- Zn3CdSe4O12 (P-1): PBEsol mixing energy relative to CdSeO3 and ZnSeO3 in the Pnma structure 4.738 meV per atom
- Cd3O12Se4Zn (P-1): PBEsol mixing energy relative to CdSeO3 and ZnSeO3 in the Pnma structure 4.560 meV per atom
- CdO6Se2Zn (P2_1/c): PBE+D3 (remark: doubtful: it includes the strain energy of another functional's geometry) mixing energy relative to CdSeO3 and ZnSeO3 in the Pnma structure 2.012 meV per atom